First-principles data

CH3NH* → CH2NH* + H* on Al/Co-terminated CoAl(110); optB88-vdW//rev-vdW-DF2 (remark: the same calculation in rev-vdW-DF2 missed its lab check); Ea from the adsorbed reactant: 0.55 eV
H-terminated Si(111) (one H per surface Si atom), etch step (*Si)SiHCl2 → *SiH + SiCl2(g) (SiCl2 leaving), 1.15 nm² cell; r²SCAN+rVV10 (remark: its k-points omit Γ, so the gap may be too wide); highest occupied level of the slab relative to the vacuum level before reaction: -5.31 eV; vacuum-referenced lowest unoccupied eigenvalue of the slab prior to the step: -3.88 eV; slab HOMO energy vs. vacuum after reaction, with any gas-phase product removed: -5.05 eV
As on S's site in free-standing monolayer 1T-PtS2; r²SCAN+rVV10 (remark: such values missed their lab check); transition level ε(0/+1) measured from the VBM: -0.09 eV; transition level ε(0/+1) measured down from the CBM: 2.15 eV; (+1/0) charge transition level relative to the vacuum level: -6.77 eV; transition level ε(-1/0) measured from the VBM: 0.99 eV; transition level ε(-1/0) measured down from the CBM: 1.07 eV; (0/-1) charge transition level relative to the vacuum level: -5.69 eV
the reaction AlI* → Al* + I* on Al/Ni-terminated NiAl(110) precovered with 3.2 I per nm², 0.94 nm² cell; RPBE//rev-vdW-DF2 (remark: this method puts whole depositions too far uphill); energy change of the surface reaction, each species adsorbed on its own: 0.96 eV
In-As bond breaking by OH⁻(aq) in InAs modeled as an In(OH)2(H2O)-AsH2 cluster, 3 further explicit waters, etchant at 1 mol/L, hydrolysis; LC-ωPBE-D3(BJ)/SMD//B3LYP-D4 (remark: this method missed its lab check; no saddle was found, so a constrained structure stands in for it; includes the metal's uptake of water; the metal may hold too few waters); Gibbs energy of the first transition state relative to the separated reactants (In-As breaks, 25 °C): 71.6 kJ/mol
hydroxylated (110) face of rutile SnO2 with 4.7 terminal OH and 4.7 bridging OH per nm², reaction O-H* + In(NMe2)3 → O-In(NMe2)2* + HNMe2 (first ligand exchange), 1.29 nm² cell; r²SCAN+rVV10 (remark: this method missed its lab check on barriers; no saddle was found; sensitive to the slab's thickness); Ea (relative to the path's starting point): 0.00 eV; ΔE‡_overall, largest rise from any state to a subsequent one, desorption step included: 1.32 eV
the aqueous cleavage of the Si-N bond of Si(NH2)3-NHSiH3 (a cluster model of silicon nitride) by water, 3 further explicit waters, in pure water, associative path; ωB97M-V/SMD//B3LYP-D4 (remark: this method missed its lab check; ωB97M-V's Si-N barriers are far below those from measured etch rates); maximum Gibbs energy rise from the reactants or any minimum to a later transition state at 25 °C: 77.1 kJ/mol; log10(k_Eyring/s⁻¹) per bond at 25 °C in pure water: -0.7
loss of H⁺ from C7H5NO4 to give C7H4NO4⁻ in water, ligand, in any protonation state: dipicolinate; r²SCAN-D4/SMD//B3LYP-D4 with no outer waters and a literature proton hydration energy (remark: the same calculation in ωB97M-V/SMD missed its lab check; the method's mean absolute error on like measurements is 3.4 log units); pKa (25 °C): 1.7
vapor-phase elimination of atomic Cl from WOCl4(OH2) to give WOCl3(OH2); B2GP-PLYP-D3(BJ)//ωB97X-D3(BJ) (remark: not checked against measurements); bond dissociation energy (BDE) at 0 K: 2.74 eV
[1-210](30-31) STGB of hcp Os; PBEsol (remark: the same calculation in r2SCAN missed its lab check); grain boundary formation energy: 2.241 J/m²
scandium-doped HfO2 in the polar Pca2_1 phase, Sc on 18.8% of cation sites with compensating V_O on 4.69% of O sites, stress-free, one quasi-random Hf26Sc6O61 cell, lowest unconstrained path found for polarization reversal in 32 formula units; HSE06 on r²SCAN+rVV10 geometries (remark: not checked against measurements; the polar phase is strongly distorted; a more distorted form of the stress-free polar phase is lower); polarization switching barrier: 45.0 meV per formula unit
C40 VSi2 (P6222), averaged over orientations, single crystal with fully diffuse surfaces; RPBE + a Boltzmann size-effect model (remark: not checked against measurements; its bulk resistivity comes from a calculation that missed its lab check); electrical resistivity at T = 295 K for a square cross-section interconnect line with 5 nm width: 93.7 μΩ·cm; electrical resistivity at T = 295 K for a square cross-section interconnect line with 10 nm width: 74.9 μΩ·cm; electrical resistivity at T = 295 K for a square cross-section interconnect line with 20 nm width: 65.6 μΩ·cm; electrical resistivity at T = 295 K for a square cross-section interconnect line with 50 nm width: 60.3 μΩ·cm
amorphous mixed oxide of indium, gallium and zinc in the atomic proportions 2:1:1, O atom (bonded to 2 In and 1 Ga; 3.53 Å from the defect) at interstitial H (charge -1; as a hydroxyl; nearest metals Ga at 2.4 Å, Zn at 2.5 Å, In at 2.6 Å, Zn at 2.7 Å and Ga at 3.1 Å); r2SCAN (remark: such values missed their lab check; a learned potential made the glass; metals trap two of the electrons, and in HSE06 such forms are almost never as stable as charge +1; includes a lasting rearrangement of the glass); ¹⁷O C_Q: 4.99 MHz; asymmetry parameter η of the electric field gradient tensor: 0.17
AlN(0001), with NH2 on three in four of the top Al atoms and NH3 on the rest, reaction N-H* + HfCp(OMe)3 → N-Hf(OMe)3* + CpH (HfCp(OMe)3 = (cyclopentadienyl)trimethoxohafnium), 1.00 nm² cell; ωB97M-V//r²SCAN+rVV10 (remark: r2SCAN+rVV10 missed its lab check on barriers; a lower path may exist; the polar slab has an unscreened field); ΔE‡ (from the adsorbed state): 2.09 eV; apparent barrier (transition state vs. separated reactants): 1.21 eV
bond scission in a free In(OH) molecule yielding In and OH; B2GP-PLYP-D3(BJ)//ωB97X-D3(BJ) (remark: not checked against measurements); bond dissociation energy (BDE) at 0 K: 4.04 eV
restructured clean m-HfO2(001) after adsorption of 8.5 HCl molecules per nm², 1.05 nm² cell; RPBE//r²SCAN+rVV10 (remark: a rebuilt layer, which a real surface needn't reach); vacuum-level shift ΔE_vac from the unmodified surface, with the slab-interior potential as reference: 1.13 eV
Cu (111), bare, reaction RuCp2 → C10H9Ru* + H* (by C-H scission; RuCp2 = bis(cyclopentadienyl)ruthenium) at a full inhibitor layer of pyridine (bound by pyridine → C5H4N* + ½ H2; 4.7 per nm²), 1.48 nm² cell, gas at 10 Pa; transition-state theory on rev-vdW-DF2//r²SCAN+rVV10 (remark: not checked against measurements; from a constrained structure, not a true saddle; the final products' energy is unknown; the inhibitors move aside, over an unknown barrier; with estimated vibrations); log10 of the net rate per site in s⁻¹ at 150 °C, ignoring competing reactions: -49.0; log10 of the net rate per site in s⁻¹ at 250 °C, ignoring competing reactions: -39.6; log10 of the net rate per site in s⁻¹ at 350 °C, ignoring competing reactions: -33.1
NiSi2 (Fm-3m), off-center F on Ni's site; PBEsol + defect scattering theory (remark: not checked against measurements; the real crystal may never be dilute in its defects); residual resistivity per atomic percent in the dilute limit: 29.4 μΩ cm per at.%
palladium monosilicide (Pnma), shear displacement by [010] across the (001) plane, between atomic planes 0.88 Å apart, axes b < a < c; RPBE on r²SCAN geometries (remark: not checked against measurements); unstable stacking fault energy γ_usf with in-plane relaxation also allowed: 1062 mJ/m²
pristine β-Ga2O3(010), reaction Ga* + TaF5(g) → [1 Ta in Ga's place, with 2 F adsorbed]* + GaF3(g) at a top Ga atom (originally bonded to 3 O), 1.37 nm² cell; ωB97M-V//r²SCAN+rVV10 (remark: not checked against measurements; the surface is metastable, as it has a lower form); reaction energy of the conversion: -1.83 eV
unsupported 5-cation-layer (111) slab cleaved from ferroelectric o-ZrO2 (Pca21), polar axis c, with 1 HF taken up on each face per 46 Å² cell; r²SCAN+rVV10 (remark: not checked against measurements; it may have no barrier to the lower form; only metastable); mean M–(μ_4-O) bond distance on the face with positive bound charge: 2.22 Å; ⟨q_Bader⟩ of O_4c at the positive polar surface: -1.36 e; mean bond distance to the cations for 2-coordinate OH on the positively polarised face: 2.16 Å; average Bader charge of OH coordinated to 2 cations on the positively polarized surface: -0.67 e
substitutional nitrogen impurity (N_O) in an amorphous oxide of In and Ga in the atomic ratio 2:1, at an O site originally bonded to Ga at 1.85 Å, In at 2.07 Å, In at 2.11 Å, Fermi level at the conduction band minimum, against ½N2 and ½O2; HISS (remark: a learned potential made the glass; not checked against measurements, and a related check on crystals missed; a single hole may be bound too weakly; one site in one model; may include the glass's own relaxation); ΔEf (charge 0): 4.78 eV
clean TiC(100), MoO2Cl2 adsorbed, 1.21 nm² cell; RPBE//r²SCAN+rVV10 (remark: not checked against measurements); molecular ΔE_ads (negative for binding): -1.44 eV
wurtzite Al0.75Sc0.25N with substitutional Be on 6.25% of cations, charge-compensated by N vacancies on 2.08% of the N sublattice, stress-free, one quasi-random Al33Sc12Be3N47 cell; r2SCAN (remark: the same calculation in r2SCAN+rVV10 missed its lab check); ε∞ (E ⊥ c): 4.78; high-frequency relative permittivity ε∞ along c: 5.01
bare α-Al2O3(0001) slab, ordered monolayer of the alcohol C8H18O (R-OH → RO* + H*, R = octyl, H* on a surface anion); r²SCAN+rVV10 on rev-vdW-DF2 geometries (remark: not checked against measurements; a small difference, which magnifies errors; at one density or more, protons moved, so the layer isn't quite the equation's product; at one density or more, a surface atom has sunk, which raises the work function, and another form may be as low); incremental reaction energy per added molecule (2.56 → 3.41 nm⁻², negative if exothermic): -2.6 eV; incremental reaction energy per added molecule (3.41 → 5.11 nm⁻², negative if exothermic): -2.0 eV
wurtzite-type AlN with zinc substituted on 16.7% and silicon on 16.7% of the cation sites, (0001) film at -1% biaxial strain, one quasi-random Al32Zn8Si8N48 cell, single domain; r²SCAN+rVV10 (remark: not checked against measurements); C11: 405 GPa; C12: 152 GPa; C13: 109 GPa; C33: 415 GPa; C44: 107 GPa
complex of NbHF4 with AlH2F formed when NbF5 and AlH3 exchange ligands in the gas phase, singlet; r²SCAN-D4//ωB97X-D3(BJ) (remark: not checked against measurements); 298 K enthalpy referenced to the isolated reactants: -140.3 kJ/mol
glassy InGaZnO4, O atom (bonded to 1 In and 2 Ga; 2.56 Å from the defect) at interstitial H (charge +1; as a hydroxyl; nearest metals Ga at 2.4 Å, Ga at 2.6 Å, In at 2.7 Å, In at 2.8 Å and In at 2.8 Å); r2SCAN (remark: not checked against measurements; a learned potential made the glass; without the cell's charged background, about 0.2 eV higher per unit of positive charge; with the core hole its sign may differ); ΔEB(O 1s, initial state) with respect to the pristine-film O average: 0.64 eV; initial-state O 1s core-level binding energy shift relative to the same atom in the defect-free structure: 0.17 eV
gas-phase dissociation AlCl3(NHMe2) → AlCl2(NHMe2) + Cl; B2GP-PLYP-D3(BJ)//ωB97X-D3(BJ) (remark: not checked against measurements); bond dissociation energy (BDE) at 0 K: 5.37 eV
lanthanum-doped GaN, hexagonal BN-like polymorph with planarity enforced, 8.33% cation-site doping, clamped to the wurtzite phase's (0001) plane at +1% biaxial strain, one quasi-random Ga44La4N48 cell; HSE06 on r²SCAN+rVV10 geometries (remark: not checked against measurements); valence band maximum relative to that of the wurtzite film, aligned at the anions: 0.01 eV; conduction band minimum relative to that of the wurtzite film, aligned at the anions: 0.11 eV
α-quartz silica (P3_221), defect pair of Si-site As and an O vacancy, charge -1, atom: As with 3 O at 1.82 to 2.06 Å and 1 Si at 2.60 Å, part of the defect; r²SCAN ΔSCF (remark: such values missed their lab check); As 3d core-level binding energy shift relative to substitutional As on the Si site in charge state +1: -5.20 eV; initial-state component of the As 3d XPS chemical shift, referenced to arsenic substituting for silicon in the +1 charge state: -5.22 eV; final-state component of the As 3d CLS (vs. As_Si with q = +1): 0.02 eV
clean TiN(100), reaction Ru(dmbd)(CO)3 → Ru(dmbd)(CO)2* + CO* (Ru(dmbd)(CO)3 = tricarbonyl(2,3-dimethylbutadiene)ruthenium) at a full inhibitor layer of acetic acid (bound by AcOH → C2H3O2* + ½ H2; 5.6 per nm²), 1.78 nm² cell, gas at 10 Pa; transition-state theory on optB88-vdW//r²SCAN+rVV10 (remark: not checked against measurements; from a constrained structure, not a true saddle; its electronic state is in doubt; the final products' energy is unknown; with estimated vibrations); log10 of the net rate per site in s⁻¹ at 150 °C, ignoring competing reactions: -36.2; log10 of the net rate per site in s⁻¹ at 250 °C, ignoring competing reactions: -29.8; log10 of the net rate per site in s⁻¹ at 350 °C, ignoring competing reactions: -25.5